When a (110)-oriented FeGe₂ surface (Fm3̄m, No. 225) (outermost layer half a layer of FeGe₂, subsurface FeGe₂) is calculated with r²SCAN, the surface formation energy is 0.83 J/m2. When the (001) surface of CeY3S6 (P21/m) (ending in S over YS) is calculated with r²SCAN, the surface formation energy is 0.97 J/m2. We ran r²SCAN on a (210)-oriented TaIrSi surface (Pnma, No. 62) (outermost layer Si, subsurface Ta) and found that its surface formation energy is 2.47 J/m2. When a (100)-oriented Ti₆CN₂ surface (P4₂/mnm, No. 136) (outermost layer 3 Ti, subsurface CN₂) is calculated with r²SCAN, the surface formation energy is 3.00 J/m2. When a (100)-oriented Ta₂CrB₂ surface (P4/mbm, No. 127) (outermost layer half a layer of Cr, subsurface B) is calculated with r²SCAN, the surface formation energy is 3.96 J/m2. We ran r2SCAN+U on the (100) surface of Sc2V2O7 (P-1) (ending in half a plane of O over O and V) and found that its surface formation energy is 1.17 J/m2. We ran r²SCAN on a (111)-oriented Pd₂ZrIn surface (Fm3̄m, No. 225) (outermost layer half a layer of In, subsurface Pd) and found that its surface formation energy is 1.56 J/m2. We ran r2SCAN+rVV10 on a (100)-oriented ScOI surface (C2/m, No. 12) (outermost layer I, subsurface I and 2 Sc) and found that its surface formation energy is 0.12 J/m2. We ran r²SCAN on the (10-11) surface of TbMo6S8 (R-3) (ending in half a plane of Tb over S) and found that its surface formation energy is 0.64 J/m2. We ran r²SCAN on a (201)-oriented Dy₂Pd₂In surface (P4/mbm, No. 127) (outermost layer Pd, subsurface Dy) and found that its surface formation energy is 1.14 J/m2. We ran r²SCAN on the (110) surface of Ni2ZnGe (Fm-3m) (ending in Ni2ZnGe over Ni2ZnGe) and found that its surface formation energy is 1.15 J/m2. We ran r²SCAN on a (001)-oriented TiCuIn surface (Cmcm, No. 63) (outermost layer TiCuIn, subsurface TiCuIn) and found that its surface formation energy is 1.43 J/m2. We ran r²SCAN on a (101)-oriented Sr₃Cu₂Fe₂O₅S₂ surface (I4/mmm, No. 139) (outermost layer half a layer of Sr, subsurface O) and found that its surface formation energy is 1.00 J/m2. When a (101)-oriented CuAlSe₂ surface (P4₂/m, No. 84) (outermost layer Se, subsurface AlSe) is calculated with r2SCAN+rVV10, the surface formation energy is 0.50 J/m2. When a (021)-oriented Y₅Fe₂Te₂ surface (Cmcm, No. 63) (outermost layer Y, subsurface Y and YTe) is calculated with r2SCAN+rVV10, the surface formation energy is 0.96 J/m2. We ran r2SCAN+rVV10 on a (100)-oriented Ca₅Sn₂As₆ surface (Pbam, No. 55) (outermost layer half a layer of Ca, subsurface As) and found that its surface formation energy is 0.66 J/m2. We ran r²SCAN on a (111)-oriented Pd₃Ga₇ surface (Im3̄m, No. 229) (outermost layer Ga, subsurface Pd₃Ga₃) and found that its surface formation energy is 0.95 J/m2. When a (100)-oriented Ba₂Ru₃O₉ surface (I23, No. 197) (outermost layer half a layer of Ba, subsurface half a layer of O, half a layer of O, half a layer of Ba and RuO₃) is calculated with r²SCAN, the surface formation energy is 0.96 J/m2. When a (021)-oriented MnSc₂TeO₈ surface (Cmmm, No. 65) (outermost layer half a layer of O, subsurface half a layer of TeO₂, half a layer of O and Sc) is calculated with r2SCAN+U, the surface formation energy is 1.26 J/m2. We ran r²SCAN on a (011̄2)-oriented Nb₇Ni₆ surface (R3̄m, No. 166) (outermost layer NbNi₂, subsurface Nb) and found that its surface formation energy is 2.59 J/m2. We ran r2SCAN+rVV10 on a (010)-oriented C₅H₅CoN₅O₃ surface (P1̄, No. 2) (outermost layer N, subsurface H) and found that its surface formation energy is 0.25 J/m2. We ran r²SCAN on a (101̄1)-oriented InMo₆S₈ Chevrel phase surface (outermost layer half a layer of In, subsurface S) and found that its surface formation energy is 0.41 J/m2. When the (100) surface of Cu3AsS4 (P-43m) (ending in half a plane of Cu over 2 S) is calculated with r²SCAN, the surface formation energy is 0.47 J/m2. When the (0001) surface of Ba2Pt (R-3m) (ending in Ba over Pt) is calculated with r2SCAN+rVV10, the surface formation energy is 0.27 J/m2.